ordered Hf₀.₅Zr₀.₅O₂ (Pc), nearest-neighbor Mg_Hf–Hᵢ pair, M_tot = 1 μ_B at q = 0, M_tot = 0 μ_B at q = -1, metastable state at q = -1
functional: HSE06
remark: one charge is never the lowest (negative U); such values missed their lab check
effective harmonic phonon energy of the q = 0 potential energy curve in the 0/-1 configuration coordinate diagram: 33 meV
ΔE_rel at q = -1, initial geometry q = 0: 1.45 eV
Huang–Rhys factor for lattice relaxation after the charge-state change 0 → -1, evaluated in charge state -1: 34
effective harmonic phonon energy of the q = -1 potential energy curve in the 0/-1 configuration coordinate diagram: 39 meV
luminescence band width at 0 K for capture of an electron by the defect with charge 0: 0.59 eV

ZB GaAs, Ptᵢ center, total magnetization (μB): 1 for q = +1, 0 for q = 0
functional: DD-r2SCAN
remark: such values missed their lab check
effective harmonic phonon energy of the q = +1 potential energy curve in the +1/0 configuration coordinate diagram: 9 meV
ΔE_rel at q = 0, initial geometry q = +1: 0.25 eV
Huang–Rhys factor for lattice relaxation after the charge-state change +1 → 0, evaluated in charge state 0: 24
effective harmonic phonon energy of the q = 0 potential energy curve in the +1/0 configuration coordinate diagram: 10 meV
luminescence band width at 0 K for capture of an electron by the defect with charge +1: 0.11 eV

theta-Al₂O₃, V_Al center, Al site with 4 O ligands, mean bond length 1.77 Å, net spin moment 3 μB when the charge is +2 and 2 μB when it is +1
functional: HISS
remark: the same atoms are lower as another defect; the spin is unsure; such values missed their lab check
effective harmonic phonon energy of the q = +2 potential energy curve in the +2/+1 configuration coordinate diagram: 52 meV
ΔE_rel at q = +1, initial geometry q = +2: 1.85 eV
Huang–Rhys factor for lattice relaxation after the charge-state change +2 → +1, evaluated in charge state +1: 30
effective harmonic phonon energy of the q = +1 potential energy curve in the +2/+1 configuration coordinate diagram: 56 meV
luminescence band width at 0 K for capture of an electron by the defect with charge +2: 0.86 eV

monoclinic Ga₂O₃, nearest-neighbor S_O–V_O pair, O sites with 3 Ga ligands, mean bond length 1.91 Å, and 4 Ga ligands, mean bond length 2.01 Å, net spin moment 1 μB when the charge is +3 and 0 μB when it is +2
functional: r2SCAN
remark: one charge is never the lowest (negative U); the same atoms are lower as another defect; the pair isn't bound at some charges; one charge would lose its carrier to a band; such values missed their lab check
effective harmonic phonon energy of the q = +3 potential energy curve in the +3/+2 configuration coordinate diagram: 28 meV
ΔE_rel at q = +2, initial geometry q = +3: 1.18 eV
Huang–Rhys factor for lattice relaxation after the charge-state change +3 → +2, evaluated in charge state +2: 28
effective harmonic phonon energy of the q = +2 potential energy curve in the +3/+2 configuration coordinate diagram: 37 meV
luminescence band width at 0 K for capture of an electron by the defect with charge +3: 0.58 eV

monoclinic ZrO₂, Ga_Zr center, total magnetization (μB): 1 for q = 0, 0 for q = -1
functional: DD-r2SCAN
remark: the same atoms are lower as another defect; such values missed their lab check
effective harmonic phonon energy of the q = 0 potential energy curve in the 0/-1 configuration coordinate diagram: 31 meV
ΔE_rel at q = -1, initial geometry q = 0: 1.46 eV
Huang–Rhys factor for lattice relaxation after the charge-state change 0 → -1, evaluated in charge state -1: 39
effective harmonic phonon energy of the q = -1 potential energy curve in the 0/-1 configuration coordinate diagram: 33 meV
luminescence band width at 0 K for capture of an electron by the defect with charge 0: 0.56 eV

InGaZnO4 (P2/m), N on O's site next to interstitial H, with its cations ordered, on the O site with 2 Ga + 2 Zn neighbours at a mean 2.03 Å, net spin 1 μB at charge +1 and 0 μB at charge 0, in a metastable form at charge 0
functional: r2SCAN
remark: one charge is never the lowest (negative U); the pair isn't bound at some charges; such values missed their lab check
effective harmonic phonon energy of the q = +1 potential energy curve in the +1/0 configuration coordinate diagram: 20 meV
ΔE_rel at q = 0, initial geometry q = +1: 1.05 eV
Huang–Rhys factor for lattice relaxation after the charge-state change +1 → 0, evaluated in charge state 0: 38
effective harmonic phonon energy of the q = 0 potential energy curve in the +1/0 configuration coordinate diagram: 23 meV

diamond cubic Si, nearest-neighbor Al_Si–Zn_Si pair, total magnetization (μB): 1 for q = 0, 0 for q = -1
functional: HISS
remark: such values missed their lab check
effective harmonic phonon energy of the q = 0 potential energy curve in the 0/-1 configuration coordinate diagram: 24 meV
ΔE_rel at q = -1, initial geometry q = 0: 0.16 eV
Huang–Rhys factor for lattice relaxation after the charge-state change 0 → -1, evaluated in charge state -1: 5.5
effective harmonic phonon energy of the q = -1 potential energy curve in the 0/-1 configuration coordinate diagram: 29 meV
luminescence band width at 0 K for capture of an electron by the defect with charge 0: 0.16 eV

hexagonal La2O3 (P-3m1), Sr on La's site, net spin 1 μB at charge 0 and 0 μB at charge -1
functional: HSE06
remark: the same atoms are lower as another defect; such values missed their lab check
effective harmonic phonon energy of the q = 0 potential energy curve in the 0/-1 configuration coordinate diagram: 20 meV
ΔE_rel at q = -1, initial geometry q = 0: 1.07 eV
Huang–Rhys factor for lattice relaxation after the charge-state change 0 → -1, evaluated in charge state -1: 39
effective harmonic phonon energy of the q = -1 potential energy curve in the 0/-1 configuration coordinate diagram: 22 meV
luminescence band width at 0 K for capture of an electron by the defect with charge 0: 0.45 eV

wurtzite GaN (P63mc), Li on Ga's site next to Mg on Ga's site, net spin 2 μB at charge +1 and 1 μB at charge 0
functional: r2SCAN
remark: the same atoms are lower as another defect; the spin is unsure; such values missed their lab check
effective harmonic phonon energy of the q = +1 potential energy curve in the +1/0 configuration coordinate diagram: 36 meV
ΔE_rel at q = 0, initial geometry q = +1: 0.90 eV
Huang–Rhys factor for lattice relaxation after the charge-state change +1 → 0, evaluated in charge state 0: 20
effective harmonic phonon energy of the q = 0 potential energy curve in the +1/0 configuration coordinate diagram: 41 meV
luminescence band width at 0 K for capture of an electron by the defect with charge +1: 0.49 eV

beta-Si₃N₄, nearest-neighbor B_Si–V_N pair, N site with 3 Si ligands, mean bond length 1.73 Å, net spin moment 1 μB when the charge is +1 and 0 μB when it is 0
functional: r2SCAN
remark: one charge is never the lowest (negative U); such values missed their lab check
effective harmonic phonon energy of the q = +1 potential energy curve in the +1/0 configuration coordinate diagram: 33 meV
ΔE_rel at q = 0, initial geometry q = +1: 1.63 eV
Huang–Rhys factor for lattice relaxation after the charge-state change +1 → 0, evaluated in charge state 0: 33
effective harmonic phonon energy of the q = 0 potential energy curve in the +1/0 configuration coordinate diagram: 46 meV
luminescence band width at 0 K for capture of an electron by the defect with charge +1: 0.66 eV

tetragonal SrTiO₃ (I4/mcm), Cd_Ti center, M_tot = 1 μ_B at q = +1, M_tot = 0 μ_B at q = 0, metastable state at q = 0
functional: DD-r2SCAN
remark: depends on the cell's size; may include a distortion of the host itself; such values missed their lab check
effective harmonic phonon energy of the q = +1 potential energy curve in the +1/0 configuration coordinate diagram: 30 meV
ΔE_rel at q = 0, initial geometry q = +1: 1.54 eV
Huang–Rhys factor for lattice relaxation after the charge-state change +1 → 0, evaluated in charge state 0: 44
effective harmonic phonon energy of the q = 0 potential energy curve in the +1/0 configuration coordinate diagram: 30 meV
luminescence band width at 0 K for capture of an electron by the defect with charge +1: 0.62 eV

wurtzite ZnO, nearest-neighbor Mg_Zn–V_O pair, total magnetization (μB): 1 for q = +1, 0 for q = 0
functional: r2SCAN
remark: one charge is never the lowest (negative U); the pair isn't bound at some charges; such values missed their lab check
effective harmonic phonon energy of the q = +1 potential energy curve in the +1/0 configuration coordinate diagram: 13 meV
ΔE_rel at q = 0, initial geometry q = +1: 0.97 eV
Huang–Rhys factor for lattice relaxation after the charge-state change +1 → 0, evaluated in charge state 0: 40
effective harmonic phonon energy of the q = 0 potential energy curve in the +1/0 configuration coordinate diagram: 20 meV